## Fe7CoN2 [I4/mmm]
DFT-HSE06 results
DOS within ~0.2 eV of EF: 0.205 states/eV per atom
spin polarization near the Fermi level: -62.06 %
maximum local spin moment: 3.192 μB

## LaRu2Si2N [I4/mmm], -3% uniaxial strain along [110]
DFT-HSE06 results
DOS within ~0.2 eV of EF: 0.165 states/eV per atom
strain energy Es: 10.32 meV per atom
uniaxial stress (tension positive): -6.970 GPa

## CaAg2Si2 [I4/mmm]
DFT-r2SCAN results
DOS within ~0.2 eV of EF: 0.267 states/eV per atom
Drude plasma energy ħω_p averaged over directions: 5.519 eV
ab-plane unscreened plasma frequency: 5.137 eV
Drude plasma frequency for light polarized along c: 6.214 eV
directionally averaged resistivity–mean free path product: 15.02 10⁻¹⁶ Ω m²
resistivity–mean free path product in the basal plane: 17.45 10⁻¹⁶ Ω m²

## TaPt3 [Pm-3m], on the lattice of TaRu3
DFT-HSE06 results
DOS within ~0.2 eV of EF: 0.908 states/eV per atom
mean Fermi velocity ⟨vF⟩: 3.402 10⁵ m/s

## HfAuAl [P-6m2]
DFT (LDA) results
DOS within ~0.2 eV of EF: 0.526 states/eV per atom
mean Fermi velocity ⟨vF⟩: 4.784 10⁵ m/s

## ordered In0.5AlGa0.5NSb [Pm]
DFT-PBEsol results
DOS within ~0.2 eV of EF: 0.184 states/eV per atom
GH: 31.43 GPa
VRH-averaged elastic modulus E: 83.66 GPa
isotropic Poisson ratio (VRH): 0.331
polycrystalline longitudinal sound velocity: 4.781 km/s
S-wave velocity of the polycrystalline material: 2.403 km/s

## LuCu4Au [F-43m]
r2SCAN+rVV10 results
DOS within ~0.2 eV of EF: 0.541 states/eV per atom

## MoAlB MAB phase [Cmcm]
WC results
DOS within ~0.2 eV of EF: 0.236 states/eV per atom

## MoTaSe4 [P-6m2]
rVV10 results
DOS within ~0.2 eV of EF: 0.459 states/eV per atom
GH: 25.97 GPa
VRH-averaged elastic modulus E: 66.14 GPa
elastic tensor component C11: 150.4 GPa
elastic tensor component C12: 46.61 GPa
elastic tensor component C13: 12.60 GPa

## Fe2Co3Si [P-3m1]
TM results
DOS within ~0.2 eV of EF: 0.665 states/eV per atom
spin polarization near the Fermi level: -48.59 %
maximum local spin moment: 2.823 μB

## PtGe2 [Pnnm], +3.6% uniaxial strain along [001]
DFT-r2SCAN results
DOS within ~0.2 eV of EF: 0.419 states/eV per atom
strain energy Es: 3.640 meV per atom
uniaxial stress (tension positive): 1.547 GPa

## BaFeO3 [Pm-3m], -2.25% biaxial strain in the (001) plane
BEEF-vdW results
DOS within ~0.2 eV of EF: 0.241 states/eV per atom
spin polarization near the Fermi level: -17.70 %
maximum local spin moment: 2.916 μB
strain energy Es: 9.863 meV per atom
mean biaxial stress (tension positive): -5.784 GPa

## Ta4SiC2Sb [P-6m2]
rSCAN results
DOS within ~0.2 eV of EF: 0.394 states/eV per atom

## Sn3Si6C [Imm2]
AM05 results
DOS within ~0.2 eV of EF: 0.131 states/eV per atom

## Sr2N2H [C2/c]
DFT-PBEsol results
DOS within ~0.2 eV of EF: 0.372 states/eV per atom
GH: 21.29 GPa
VRH-averaged elastic modulus E: 54.56 GPa
isotropic Poisson ratio (VRH): 0.281
polycrystalline longitudinal sound velocity: 4.242 km/s
S-wave velocity of the polycrystalline material: 2.341 km/s

## Ni2SnSb [P-6m2]
AM05 results
DOS within ~0.2 eV of EF: 0.484 states/eV per atom
mean Fermi velocity ⟨vF⟩: 6.631 10⁵ m/s

## MnRh2Al3 [P4/mmm]
HISS results
DOS within ~0.2 eV of EF: 0.200 states/eV per atom
spin polarization near the Fermi level: -36.83 %
maximum local spin moment: 3.852 μB

## HfAg2 [P6/mmm]
optB86b-vdW results
DOS within ~0.2 eV of EF: 0.619 states/eV per atom
mean Fermi velocity ⟨vF⟩: 5.237 10⁵ m/s

## Fe2O5 [C2/m]
DFT-PBEsol results
remark: not the ground state
DOS within ~0.2 eV of EF: 0.834 states/eV per atom
spin polarization near the Fermi level: 37.60 %
GH: 56.48 GPa
VRH-averaged elastic modulus E: 138.5 GPa
maximum local spin moment: 1.293 μB
isotropic Poisson ratio (VRH): 0.226

## gamma-Nb4N3 [I4/mmm]
r2SCAN+D3(BJ)-ATM+SOC results
DOS within ~0.2 eV of EF: 0.361 states/eV per atom

## Pd3Sn [I4/mmm]
optB88-vdW results
DOS within ~0.2 eV of EF: 0.378 states/eV per atom
mean Fermi velocity ⟨vF⟩: 7.429 10⁵ m/s

## PbBeSnTe3 [Imm2]
DFT (LDA) results
DOS within ~0.2 eV of EF: 0.147 states/eV per atom

## AuGeAs2 [C2/m]
DFT-HSE06 results
DOS within ~0.2 eV of EF: 0.255 states/eV per atom
mean Fermi velocity ⟨vF⟩: 10.29 10⁵ m/s

## CaCu2Si2N [I4/mmm]
DFT-PBEsol results
DOS within ~0.2 eV of EF: 0.267 states/eV per atom
GH: 47.86 GPa
VRH-averaged elastic modulus E: 126.2 GPa
elastic tensor component C11: 146.3 GPa
elastic tensor component C12: 74.75 GPa
elastic tensor component C13: 94.25 GPa